Simulation summary

a-InGaZnO (In:Ga:Zn = 2:1:2), O atom (bonded to 1 Ga and 3 Zn at 1.86 to 2.02 Å), no defects, quench #6 / r²SCAN with semicore states (remark: such values missed their lab check; a learned potential made the glass) / C_Q(¹⁷O) 1.34 MHz
freestanding Hf$_{0.5}$Zr$_{0.5}$O$_2$ membrane with (201) faces and 8 cation layers, derived from the antipolar orthorhombic Pbca polymorph, indices defined for lattice constants 10.0, 5.2, 5.1 Å, hafnium and zirconium occupying alternate planes, double-sided adsorption with 3 H$_2$O per side in a 75 Å² cell / LDA on r²SCAN+rVV10 geometries (remark: not checked against measurements; sensitive to the arrangement of H) / size of the vacuum-level shift from one face to the other 0.37 eV
Si(100)-(2×1), with one H on each dimer atom, C atom (in C4H12N2Sb; bonded to 3 H and N; one of 4 alike) of the adsorbed product of the step Si-H* + Sb(NMe2)3 → Si-Sb(NMe2)2* + HNMe2, coverage 0.85 per nm² / r²SCAN+rVV10 (remark: the product may have lower forms) / shortest C-H bond distance 1.09 Å / maximum bond distance r$_{max}$(C–H) 1.10 Å / d_C-N 1.45 Å / perpendicular height above the outermost heavy atom of the adsorbate-free substrate 3.4 Å
a bilayer of BiTeBr (Te-Bi-Br from the bottom) in AbC AcB stacking, sites lettered from the bottom, anions in capitals / rev-vdW-DF2 (remark: not checked against measurements; sensitive to the choice of valence shells) / vertical separation between the closest atomic planes of neighboring layers 3.098 Å
m-HfO$_2$, oxygen monovacancy adjacent to barium incorporated on the hafnium sublattice, charge +1, spin 1/2, on the O site with 3 Hf at a mean 2.08 Å, about C1 symmetry, nucleus: O with 3 Hf at 2.05 to 2.18 Å and 1 O at 2.31 Å, 2.31 Å from the atom with the most spin / HSE06 (remark: this charge is never the stable one) / integrated p spin density inside the atomic PAW sphere 0.201 electrons
TiB$_2$ (P6/mmm, hexagonal), $\mathrm{Cl_{i}}$ diffusion, fastest diffusion direction, in the (001) plane, p(HCl) = p(H$_2$) = 1 bar, assuming a dilute solution and no compound formation / r²SCAN + harmonic transition-state theory (remark: not checked against measurements; one hop wasn't confirmed by a DFT saddle, so a barrier may be higher) / log10 permeability in atoms/(m·s) at 100 °C -174.8 / log10 permeability in atoms/(m·s) at 400 °C -89.3 / log10 permeability in atoms/(m·s) at 800 °C -49.7
wurtzite GaN (P6$_3$mc, hexagonal), beryllium incorporated on the gallium sublattice adjacent to aluminum incorporated on the gallium sublattice, charge 0, Cs symmetry, local vibrational mode: the 3rd highest of 8, in a phonon gap / HSE06 at r²SCAN's lattice (remark: its lab check passed, but had no case like this) / vibrational frequency in the harmonic approximation 453 cm⁻¹
CH2CCH adsorbed on Pt(111) / r²SCAN+rVV10//rev-vdW-DF2 (remark: the same calculation in rev-vdW-DF2 missed its lab check) / ΔE$_f$ [CH$_4$(g)/H$_2$(g) reference] 2.88 eV
Cl-terminated Ge(100)-(2×1) (one Cl per dimer atom), C atom (in C8H24HfN4; bonded to 3 H and N; C-N 1.48 Å; one of 2 alike) of reacted Hf(NMe2)4 (turned into C8H24ClHfN4 (with Cl from the slab, on Ge)), adsorption density 0.78 nm⁻² / HSE06 ΔSCF on r²SCAN+rVV10 geometries (remark: not checked against measurements; other products may be lower) / core-level C 1s binding-energy shift relative to C bonded to 3 H and N in gaseous Hf(NMe2)4, a mean over 8 such atoms -0.27 eV
gas-phase dissociative electron attachment e⁻ + InCl2(iPr-amd) → InCl2 + iPr-amd⁻, iPr-amd: N,N'-diisopropylacetamidinato / B2GP-PLYP-D3(BJ)//ωB97X-D3(BJ) (remark: not checked against measurements) / 0 K thermochemical threshold energy 1.87 eV
bare, unpassivated (100) TiN, Ti atom (bonded to 4 F, and to N of the surface) of intact adsorbed TiF4, adsorption density 0.86 nm⁻² / r²SCAN ΔSCF on r²SCAN+rVV10 geometries (remark: not checked against measurements; less sure for a transition metal in a compound) / shift in Ti 2p3/2 core ionisation energy (binding energy plus adsorbate-free surface work function) relative to titanium attached to 4 F in TiF$_4$ gas -9.23 eV / initial-state Ti 2p3/2 binding energy shift (vs. Ti bound to 4 F in gaseous TiF$_4$, work function of the adsorbate-free surface added) -3.42 eV / final-state (FS) term of the Ti 2p3/2 CLS (ref. Ti bound to 4 F in TiF$_4$ gas, adsorbate-free surface WF added) -5.81 eV
am-Ga$_2$O$_3$, O atom (bonded to 4 Ga at 1.92 to 2.09 Å), no defects, quench #5 / LAK on r²SCAN geometries (remark: such values missed their lab check; a learned potential made the glass) / C_Q(¹⁷O) -1.25 MHz
a-InGaZnO (In:Ga:Zn = 3:2:1), Ga atom (bonded to 5 O; 3.29 Å from the defect) at an O vacancy holding two H (charge 0; as two H on metals; the missing O was bonded to 3 In and 1 Ga; nearest metals In at 2.1 Å, Ga at 2.2 Å, In at 2.4 Å, In at 2.4 Å and Ga at 3.7 Å) / r2SCAN (remark: not checked against measurements; a learned potential made the glass; with the core hole its sign may differ) / initial-state Ga 1s core-level binding energy shift relative to the Ga average in the defect-free film -0.16 eV / ΔE$_B$(Ga 1s, initial state) with respect to the same site in the defect-free cell -0.21 eV
the reaction TiCp2* → Ti(Cp)* + (Cp)* on Si/Ti-terminated Ti5Si3(0001) / harmonic transition-state theory on optB88-vdW//rev-vdW-DF2 (remark: the same calculation in rev-vdW-DF2 missed its lab check on barriers; the program warned about an electronic state) / log10 of the rate constant of the forward reaction in s⁻¹ at 200 °C 5.4 / log10 of the rate constant of the forward reaction in s⁻¹ at 300 °C 6.8 / log10 of the rate constant of the forward reaction in s⁻¹ at 400 °C 7.8 / log10 k$_b$ (s⁻¹ per site, unit coverages) at 300 °C 5.3
O vacancy near the nitrided SiO$_2$/Si(001) interface, a-SiO$_2$ side, 4.0 Å from interface 1, site with 2 Si nearest neighbors / HSE06 (remark: one site in one model; one charge is only metastable; this method missed its lab check; includes rebonding) / mass-weighted displacement ΔQ between charge states +2 and 0 15.0 amu^½ Å
Ti (P6$_3$/mmc, hexagonal), freestanding 0.23 nm (0001) film, 1-atom-thick layer / r2SCAN (remark: magnetic here, unlike the bulk, perhaps spuriously) / max. site magnetic moment 1.49 μ_B / sum of local magnetic moments per 1-atom cell 1.49 μ_B
a-Si$_3$N$_4$ with F and NH (rearranged structure), one impact of a neutral 50 eV Ar atom, incident at 55° from the normal, on a line that passes 0.90 Å from H 0.7 Å above the top and 0.89 Å from N at the top, slab at 0 K, depths below the host's highest atom, negative above it / r²SCAN molecular dynamics (remark: one trajectory, not a mean; a learned potential made the glass) / instantaneous slab kinetic energy (t = 22.6 fs) 6.52 eV / instantaneous slab kinetic energy (t = 28.7 fs) 16.34 eV / instantaneous slab kinetic energy (t = 63.4 fs) 15.11 eV / instantaneous slab kinetic energy (t = 100.7 fs) 12.76 eV / instantaneous slab kinetic energy (t = 131.2 fs) 10.44 eV / instantaneous slab kinetic energy (t = 173.2 fs) 9.86 eV
NH$_2$/IrO$_2$(110), clean surface, molecular adsorption, coverage 0.83 nm⁻² / vdW-DF2 (remark: the same calculation in r2SCAN+rVV10 missed its lab check; the thin slab distorts) / E$_{ad}$ (negative values indicate attraction to the surface) -2.79 eV
a-InGaZnO$_4$ (low density, 5.24 g/cc), nearest metal to an H on metal at an O vacancy holding two H (charge 0) / HSE06 on r²SCAN geometries (remark: such values missed their lab check; a learned potential made the glass; some sites include a lasting rearrangement of the glass) / average magnitude of C_Q(⁷¹Ga) over 9 such Ga sites 17.5 MHz / ⁷¹Ga QCC magnitude (C_Q), min. of 9 sites where the metal is Ga 12.5 MHz / largest magnitude of the ⁷¹Ga quadrupole coupling constant C_Q over 9 sites where the metal is Ga 27.2 MHz / std. dev. (1σ) of abs(C_Q) for ⁷¹Ga over 9 sites where the atom is Ga 5.3 MHz
Ti diffusion along the Σ13 (31-40)[0001] symmetric tilt grain boundary in hcp Ru / RPBE (remark: the same calculation in r2SCAN missed its lab check) / energy difference between substitutional Ti and the most stable state of Ti there 0.00 eV / excess energy of the Ti_Ru–V_Ru defect complex over the most favorable Ti state there 1.42 eV / relative energy of the Ti interstitial or interstitialcy, referenced to the most stable Ti state there 1.97 eV
cubic ZnS, lead incorporated on the zinc sublattice, charge +2, atom: Zn with 4 S at 2.30 to 2.42 Å, 3.9 Å from the defect / r²SCAN ΔSCF (remark: such values missed their lab check, which had only other elements) / ΔBE(Zn 2p) vs. defect-free bulk 0.81 eV / initial-state term of ΔE$_B$(Zn 2p) (defective minus perfect crystal) 0.86 eV / final-state contribution to the Zn 2p core-level shift relative to the perfect crystal -0.05 eV
bare cubic TaN(100), distorted, C atom (bonded to H and 2 C, and to Ta of the surface) of intact adsorbed Pt(MeCp)Me3, coverage 0.65 per nm² / r²SCAN ΔSCF on r²SCAN+rVV10 geometries (remark: not checked against measurements; the thin slab distorts; the surface is metastable, as it has a lower form; partly dissociated, with a bond stretched by over 18%; the slab is probably too thin, so it may be 0.4 eV off) / core-level C 1s binding-energy shift (relative to C bonded to H, 2 C and Pt in gaseous Pt(MeCp)Me3, 1.41, 1.43 and 2.33 Å from its heavy neighbours, after adding the adsorbate-free surface's work function) -2.83 eV / initial-state part of the C 1s shift (relative to C bonded to H, 2 C and Pt in gaseous Pt(MeCp)Me3, 1.41, 1.43 and 2.33 Å from its heavy neighbours, after adding the adsorbate-free surface's work function) -1.07 eV / final-state (screening) part of the C 1s shift (relative to C bonded to H, 2 C and Pt in gaseous Pt(MeCp)Me3, 1.41, 1.43 and 2.33 Å from its heavy neighbours, after adding the adsorbate-free surface's work function) -1.76 eV
a-HfO$_2$/a-In$_3$GaZn$_2$O$_8$ stack, Ga atom (bonded to 5 O at 1.88 to 2.05 Å; 3.1 Å from the defect's centre; 3.5 Å into the amorphous In3GaZn2O8 from the interface) at an O vacancy with added 2 H (charge +4; 2.1 Å into the amorphous In3GaZn2O8 from the interface) in a stack / HSE06 ΔSCF (remark: atoms' shifts narrowly missed their lab check; one small model of the interface; includes a wider rearrangement of the stack; the passivant doesn't stay bonded at the defect) / gallium 2p binding energy minus its average over the interior of the amorphous In$_3$GaZn$_2$O$_8$ lacking the defect 0.96 eV
C vacancy near the interface of nitrided SiO$_2$ on the polar faces of 4H-SiC, 3.8 Å into the 4H-SiC from interface 1, the Si face, (0001), of 4H-SiC against nitrided SiO2, at a site bonded to 4 Si, Fermi level at the VBM of 4H-SiC, against graphite / HISS (remark: one site in one model; not checked against measurements) / ΔH$_f$ (q = +2) 1.51 eV / ΔH$_f$ (q = +1) 3.31 eV / ΔH$_f$ (q = 0) 5.26 eV / ΔH$_f$ (q = -1) 8.37 eV / ΔH$_f$ (q = -2) 11.22 eV
the gas-phase silylation Sn(N(CH3)2)4 + SiH4 → Sn(N(CH3)2)3(SiH3) + HN(CH3)2 / ωB97X-D3(BJ) / first reactant's reacting Sn–N bond length 2.01 Å / Mayer bond order of the reacting Sn-N bond in the first reactant 0.87 / Hirshfeld charge q_Sn in reactant 1 0.66 e / second reactant's reacting H–Si bond length 1.48 Å / second-reactant Mayer bond order for the H–Si bond that undergoes reaction 0.96
monoclinic ZrO$_2$, lead incorporated on the zirconium sublattice, overall spin moment 1 μB when the defect charge is +1, 0 μB when it is 0 / DD-r²SCAN (remark: such values missed their lab check) / ħΩ (charge +1, +1/0 configuration coordinate) 32 meV / E(q = 0, R$_{eq}$ of q = +1) − E(q = 0, R$_{eq}$ of q = 0) 1.46 eV / dimensionless Huang–Rhys coupling constant S for the defect relaxing in charge state 0 from its charge +1 geometry 35 / ħΩ (charge 0, +1/0 configuration coordinate) 37 meV / spectral width of the emission at T = 0 K (e⁻ capture, initial q = +1) 0.64 eV
rutile SnO$_2$ (P4$_2$/mnm, tetragonal), cobalt incorporated on the tin sublattice, charge +1, spin 1, about C2v symmetry, nucleus: Co with 6 O at 1.81 to 1.99 Å, part of the defect and with the most spin / PBEsol on HSE06 geometries (remark: transition-metal guests' couplings missed their lab check; the ground state is unsure; another electronic state than HSE06's; not a gapped ground state in this method; the orbital term is left out, and may be large) / ⁵⁹Co isotropic hyperfine parameter a -84.9 MHz / ⁵⁹Co dipolar hyperfine term A$_{dip}$ (A$_∥$ = A$_{iso}$ + 2A_dip) -40.2 MHz
(001)-oriented anatase TiO$_2$ after surface hydroxylation (4.7 × 10¹⁴ terminal OH groups/cm²), C atom (bonded to 3 H and N; one of 8 alike) of intact adsorbed Hf(NMe2)4, adsorption density 0.78 nm⁻² / HSE06 ΔSCF on r²SCAN+rVV10 geometries (remark: not checked against measurements; the real surface's full reconstruction is left out; at best metastable, as a reacted form is lower) / core-level C 1s binding-energy shift relative to C bonded to 3 H and N in gaseous Hf(NMe2)4, a mean over 8 such atoms -0.08 eV
gas-phase reaction W(OH)2Br3 + H2O → W(OH)3Br2 + HBr / ωB97M-V//ωB97X-D3(BJ) (remark: this method missed its lab check on transition metals' reaction enthalpies; strong spin-orbit coupling is left out) / H(products) − H(reactants) at 298 K 7.0 kJ mol⁻¹ / ΔG$_{rxn}$ (100 °C, 1 bar) 8.2 kJ mol⁻¹ / ΔG$_{rxn}$ (200 °C, 1 bar) 8.1 kJ mol⁻¹ / ΔG$_{rxn}$ (300 °C, 1 bar) 7.9 kJ mol⁻¹ / ΔG$_{rxn}$ (400 °C, 1 bar) 7.6 kJ mol⁻¹
cyclo[CH(SiH$_3$)CHCHCHCH] adsorbed on Mo/Si-terminated tetragonal MoSi$_2$(110) / detailed balance with unit sticking on rev-vdW-DF2 (remark: this method missed its lab check on binding energies; some starts fell apart, so it may be short-lived) / desorption rate constant at 200 °C, log10(k/s⁻¹) -6.6 / desorption rate constant at 300 °C, log10(k/s⁻¹) -2.0 / desorption rate constant at 400 °C, log10(k/s⁻¹) 1.2
CH$_3$I* → CH$_3$* + I* on Al/Cu-terminated θ-CuAl$_2$(101) / rev-vdW-DF2 (remark: not checked against measurements) / reaction energy at infinite separation of the adsorbed species -1.68 eV
a-In-Ga-Zn-O (In:Ga:Zn = 4:2:3) containing an O_i defect, at a site where it rests at charge 0 as a peroxide ion, with O bonded to In at 2.12 Å, In at 2.20 Å, In at 2.55 Å, and O bonded to Zn at 1.94 Å, In at 2.18 Å, Ga at 2.23 Å, Fermi level at the conduction band minimum, against ½O2 / HSE06 (relaxed in HSE06) (remark: a learned potential made the glass; not checked against measurements, and a related check on crystals missed; one site in one model; includes a lasting rearrangement of the glass) / charged-state formation energy (q = -1) 0.31 eV